| Compound | System | Functional | Remark | Average length of the stretching bonds [Å] |
|---|---|---|---|---|
| α-cristobalite SiO2(101) surface with 4.9 single silanol groups per nm² | band of the C-H stretch of CH bonded to two C and Zr (5 modes per cell) at the reacting site after the step O-SiMe3* + ZrCp(NMe2)3 → O-Zr(C5H5)(NMe2)2* + SiMe3(NMe2) (earlier: SiMe3(NMe2) binds at O-H and loses NMe2 as HNMe2), 1.6 nm² cell | rev-vdW-DF2 | the product may have lower forms | 1.090 |